Task: estimate the r2SCAN-D4//PBE0-D3(BJ) result for the gas-phase reaction SnCl2 + H2O → SnCl(OH) + HCl (remark: not checked against measurements).
Answer: reaction enthalpy change, ΔH_rxn (298 K) 50.9 kJ mol⁻¹

Q: What does PBE0-D3(BJ) give for the gas-phase reaction IrH(PF3)4 → IrH(PF3)3 + PF3 (remark: not checked against measurements)?
A: The molar enthalpy of reaction at 298 K is 176.8 kJ mol⁻¹ and the ΔS_reaction (T = 298 K, P = 1 bar) is 202 J/(mol K).

Task: estimate the r2SCAN-D4//PBE0-D3(BJ) result for the gas-phase reaction Hf(OiPr)4 → Hf(OH)(OiPr)3 + propene (remark: not checked against measurements).
Answer: reaction enthalpy change, ΔH_rxn (298 K) 71.7 kJ mol⁻¹

Task: estimate the CCSD(T)//ωB97X-D3(BJ) result for the gas-phase ligand exchange Ni(CH2CHCH2)Cp + Al(CH3)3 → Ni(CH2CHCH2)(CH3) + Al(CH3)2Cp (remark: not checked against measurements; a large T1 diagnostic).
Answer: enthalpy change from reactants to products at 298 K 174.7 kJ mol⁻¹